DFT results

compound	space group	theory	volume [Å³/atom]
Sc$_{3}$CuO	Pm$\bar{3}$m, No. 221	DFT-PBEsol	15.7
KAcTe2	P63/mmc	r2SCAN+rVV10	41.1
TaCo$_{4}$Ga$_{3}$	P4/mmm, No. 123	DFT-r2SCAN	12.4
Sc2RuAl	P4/mmm	SCAN	17.8